Calculated properties

HSE06 ΔSCF on r2SCAN+rVV10 geometries gives a surface Hf atom (bonded to 6 O, and to O of the adsorbate; 1.9 Å below the adsorbate-free surface's top heavy atom; one of 2 alike) beside intact adsorbed CoCp(CO)2 on hydroxyl-covered monoclinic HfO2(-111) with OH densities of 2.3 nm⁻² (terminal) and 2.3 nm⁻² (bridging) (adsorption density 0.76 nm⁻²) (remark: its lab check passed, but had no case like this; its calibration, in a metal, may not carry over; a bond of the surface opens; less sure, as electrons probably drifted into a level that the hole pulls down; less sure for a transition metal in a compound) a core-level Hf 4f7/2 binding energy (from the vacuum level of the adsorbate-free surface, calibrated to one measured line) of 21.47 eV.